We ran DD-r2SCAN on a lead-on-silicon substitution in alpha-quartz silica in P3_221 (total magnetization (μB): 0 for q = 0, 1 for q = -1) (remark: such values missed their lab check) and found that its photon energy of vertical emission on electron capture at charge 0, if radiative is 2.54 eV, its optical ionization energy (vertical) for electron detrapping from charge -1 is 5.89 eV, its vertical emission energy for radiative capture of a hole by the defect in charge state -1 is 4.69 eV and its vertical valence-band-to-defect transition energy, initial charge 0 is 8.04 eV.
When an O atom (bonded to 1 In, 1 Ga and 2 Zn; 2.86 Å from the defect) at an O vacancy (charge 0; the missing O was bonded to 1 In, 1 Ga and 2 Zn; nearest metals Ga at 1.8 Å, Zn at 1.9 Å, Zn at 2.4 Å, In at 2.5 Å and In at 3.4 Å) in In-Ga-Zn oxide (amorphous, 3:1:2 metal atomic ratio) is calculated with HSE06 on r2SCAN geometries (remark: such values missed their lab check; a learned potential made the glass), the C_Q (e²qQ/h) of ¹⁷O is -3.05 MHz.
We ran r²SCAN on low-density amorphous InGaZnO4 (5.53 g/cm³) with one O atom replaced by N (charge +1, as N bonded to an O, with O bonded to In at 2.20 Å, In at 2.32 Å, and N bonded to In at 2.16 Å, In at 2.17 Å, In at 2.25 Å) (remark: a learned potential made the glass) and found that its d(O–N) is 1.497 Å, its maximum harmonic wavenumber ν̃_max of the defect atoms, host held fixed is 786 cm-1, its Bader charge of that O is -0.88 e and its Bader charge of that N is -0.85 e.
When the band of the Hf-O stretch of OH bonded to Hf (mixed with the torsion of OH bonded to Hf; one mode per cell) at the reacting site before the step O-H* + SiMe3Cl → O-SiMe3* + HCl on hydroxylated monoclinic HfO2(-111), with 2.3 terminal OH and 2.3 bridging OH per nm² (1.3 nm² cell) is calculated with r2SCAN+rVV10 (remark: not checked against measurements), the infrared intensity per cell for polarization perpendicular to the surface is 2.7 km/mol.